DFT results

[DFT (r2SCAN)] Sr3CaHf4O12 (space group Pm), Lu substituting for Hf (site 2 of 2), 1 in 8 (remark: doubtful): energy of substitution = 3.29 eV
[vdW-DF-cx] VNb2TaC4 (space group P4/mmm, tetragonal), hafnium atom occupying a niobium lattice site, 1 in 8 (remark: doubtful: it includes the strain energy of another functional's geometry): energy of substitution = -0.72 eV
[DFT-LDA] YGa2Sb (space group P4/mmm, tetragonal), bismuth atom occupying an antimony lattice site, 1 in 8 (remark: doubtful: it includes the strain energy of another functional's geometry): energy of substitution = 0.38 eV
[DFT (r2SCAN)] Hf3Zn3N (space group Fd-3m, cubic), tantalum atom occupying a hafnium lattice site, 1 in 12: energy of substitution = 0.63 eV
[r²SCAN+rVV10] CV2 (space group P-3m1, trigonal), iron atom occupying a vanadium lattice site, 1 in 18: energy of substitution = 1.77 eV
[r²SCAN+SOC] AlB2-type uranium diboride, lanthanum atom occupying a uranium lattice site, 1 in 12: energy of substitution = 2.01 eV
[DFT (r2SCAN)] Pd5AuIn3 (space group P63/mcm), Li substituting for Pd (14-fold site), 1 in 20: energy of substitution = -0.14 eV
[DFT (PBEsol)] CaRuFeP2 (space group I-4m2, tetragonal), selenium atom occupying a phosphorus lattice site, 1 in 10: energy of substitution = 1.23 eV